r2SCAN gives AgAu2Sn4 (space group C2/m) an imaginary part of the dielectric constant due to interband transitions at 0.5 eV of 114, an imaginary part of the dielectric constant due to interband transitions at 0.75 eV of 81, an imaginary part of the dielectric constant due to interband transitions at 1 eV of 49, an imaginary part of the dielectric constant due to interband transitions at 1.25 eV of 42, an imaginary part of the dielectric constant due to interband transitions at 1.5 eV of 34 and an imaginary part of the dielectric constant due to interband transitions at 2 eV of 24.
r2SCAN+rVV10 predicts that CaMo6Te8 (space group R-3) has an imaginary part of the dielectric constant due to interband transitions at 3 eV of 17 and an imaginary part of the dielectric constant due to interband transitions at 5 eV of 11.